Crystal & Space group & Case & Theory & Remark & Quadrupole coupling constant e²qQ/h of ⁷⁵As [MHz] & Quadrupolar asymmetry parameter ηQ \\
\hline
zinc blende GaAs & F-43m & antisite Ga on the As sublattice paired with antisite Ga on the As sublattice (GaAs–GaAs), charge -1, spin 1/2, about C1 symmetry, nucleus: As with 4 Ga at 2.45 to 2.49 Å, 4.14 Å from the atom with the most spin & hybrid DFT (HSE06) & sensitive to the k-mesh; the sign means little, as η is near 1 & -16.5 & 0.93 \\